VPb2ScO6 (#38) was studied in PET-MAD-S 1.6 (machine-learned potential), where its cell volume per atom equals 14 Å^3/atom. ordered GaP0.8As0.2 (#160) (uniaxially strained by +1.6% along [1-100], zero transverse strain) was studied in DFT (PBEsol), where its harmonic mean of the directional hole effective masses equals 0.184 m_e, its E(ε) − E(0) equals 2.544 meV atom⁻¹ and its axial stress under uniaxial loading (tensile positive) equals 2.444 GPa. Within DFT (PBEsol), CSiO4 (#22) is found to have a cell volume per atom of 11 Å^3/atom. W2SnSiO8 (#44) was studied in MACE-MPA-0 (machine-learned potential), where its cell volume per atom equals 11 Å^3/atom. TaSi5C6 (#156) was studied in PET-OMat-S (machine-learned potential) (remark: without LO-TO splitting), where its ω_max(Γ) equals 857 1/cm. Al2Ga3InN6 (#8) (+1% (001) biaxial strain) was studied in mBJ, where its average electron effective mass equals 0.26 m_e. Within r2SCAN+rVV10, ordered AlP0.25As0.75 (#38) is found to have an average electron effective mass of 0.30 m_e. Ba3C (#193) (+1% (0001) biaxial strain) was studied in PBE+D3(BJ), where its calculated Eg equals 0.0 eV.